Simulation summary

| Crystal | Space group | System | Method | Remark | Result |
|---|---|---|---|---|---|
| cubic V₂MoIr | Fm3̄m | - | PET-OMat-S (machine-learned potential) | - | lowest optical phonon at the zone centre (negative if imaginary) 149.9 cm⁻¹ |
| tetragonal ordered Ga₀.₅Al₀.₅N | P4/nmm | -0.8% (001) biaxial strain | r²SCAN | - | volume 8.8 Å³/atom |
| monoclinic K₂ScSbTe₄ | P2/m | - | optB86b-vdW | - | calculated band gap 1.22 eV |
| orthorhombic ordered ZnSe₀.₅Te₀.₅ | Pmn2₁ | - | r²SCAN | - | lowest optical phonon at the zone centre (negative if imaginary) 52.95 cm⁻¹; mean lattice thermal conductivity at 300 K 10.58 W/(m K); mean lattice thermal conductivity at 300 K with a single isotope of each element 11.02 W/(m K) |
| tetragonal Cd₄S₂TeSe | I4̄m2 | - | TM | - | density of states within about 0.4 eV of the Fermi level 0.232 states/eV per atom |
| orthorhombic HfPSe | Immm | - | r²SCAN | without LO-TO splitting | highest zone-center phonon frequency 373 cm-1 |
| orthorhombic NiAgC₄N₄ | Cmcm | - | BEEF-vdW | doubtful: it relaxed to a cell whose proportions differ from the given one's by over 8% | net magnetic moment 0.10 μB/atom |
| TlSbF6 | C2/m | +1% biaxial strain in the (001) plane | LDA | - | calculated smallest direct gap 4.234 eV |